Simulation summary

HSE06 hybrid DFT run on bixbyite indium oxide [No. 206], Mo–F defect pair (Mo_In–F_i), charge 0, spin 1, on the In site with 6 O at a mean 2.19 Å, about C1 symmetry, nucleus: Mo with 6 O at 1.96 to 2.17 Å and 1 F at 2.07 Å, part of the defect and with the most spin (remark: not checked against measurements) finished: ⁹⁵Mo nuclear quadrupole coupling constant = -5.80 MHz, nuclear quadrupole coupling asymmetry η = 0.76